{"formula": "hydroxylated α-Al2O3(0001) termination with 15.3 μ-OH/nm²", "case": "O atom (in C2H6AlO3; bonded to H, O and Al; donating an H bond to O) of the adsorbed product of the step O-AlMe2* + O3 → O-AlMe(CH2-OOOH)* (earlier: AlMe3 monomer binds at O-H and loses Me as CH4), coverage 0.73 × 10¹⁴ cm⁻²", "xc": "HSE06 ΔSCF on r2SCAN+rVV10 geometries", "remark": "its lab check passed, but had no case like this; the product may have lower forms", "core-level O 1s binding energy (from the vacuum level of the adsorbate-free surface, calibrated to one measured line) [eV]": 537.79, "core-level O 1s binding-energy shift (relative to the substrate's own line) [eV]": 3.63}
{"formula": "isolated neutral Ag–Sb atom pair", "case": "unrestricted formalism, lowest electronic state obtained", "xc": "scalar-relativistic r2SCAN", "net number of unpaired spins (1.5 Å apart)": 2, "net number of unpaired spins (1.6 Å apart)": 2, "net number of unpaired spins (1.8 Å apart)": 2, "net number of unpaired spins (2 Å apart)": 2, "net number of unpaired spins (2.2 Å apart)": 2, "net number of unpaired spins (2.4 Å apart)": 2}
{"formula": "otherwise Br-terminated Si(001)-(2×1)", "case": "reaction Si2H6(g) → Si2H5* + H* (dissociative adsorption) at the two atoms of one dimer (bare Si and bare Si), 2.36 nm² slab cell", "xc": "rev-vdW-DF2//r2SCAN+rVV10", "remark": "r2SCAN+rVV10 missed its lab check on barriers", "activation barrier (from the adsorbed state) [eV]": 0.22, "transition-state energy (relative to the separated reactants) [eV]": -0.35, "reverse barrier [eV]": 1.85, "overall barrier (largest rise from any state to a later one) [eV]": 0.22}
{"formula": "Ru(0001) (clean surface)", "case": "reaction Ru(cymene)(chd) → C16H21Ru* + H* (by C-H scission; Ru(cymene)(chd) = (1,3-cyclohexadiene)(p-cymene)ruthenium) at a full inhibitor layer of (dimethylamino)trimethylsilane (bound by SiMe3(NMe2) → SiC5H14N* + ½ H2; 1.9 per nm²), 1.57 nm² slab cell, gas phase at 10 Pa", "xc": "transition-state theory on r2SCAN+rVV10", "remark": "not checked against measurements; assumes that the H is carried off; the inhibitors move aside, over an unknown barrier; with estimated vibrations", "log10 of the net rate per site in s⁻¹, ignoring competing reactions (150 °C)": -8.8, "log10 of the net rate per site in s⁻¹, ignoring competing reactions (250 °C)": -7.7, "log10 of the net rate per site in s⁻¹, ignoring competing reactions (350 °C)": -6.9}